DFT results

Formula, System, Functional, Result
solid Ga2(tBu)4(CH5N2)2 (CH5N2 has SMILES CN[NH-]), "molecular crystal, space group P21/c, Z = 4 in the primitive cell", rev-vdW-DF2, mean Ga-C bond length 2.033 Å; mean Ga-N bond length 2.061 Å; shortest intermolecular H-H contact 2.04 Å; shortest intermolecular C-H contact 2.83 Å; shortest intermolecular N-H contact 2.77 Å
solid Ga(C6H15Sb)(tBu)3 (C6H15Sb has SMILES C[CH2][Sb]([CH2]C)[CH2]C), "molecular crystal, space group P21/c, Z = 4 in the primitive cell", rev-vdW-DF2, mean Ga-C bond length 2.057 Å; mean Ga-Sb bond length 2.833 Å; shortest intermolecular C-H contact 2.78 Å; shortest intermolecular H-H contact 2.24 Å; shortest intermolecular C-C contact 3.72 Å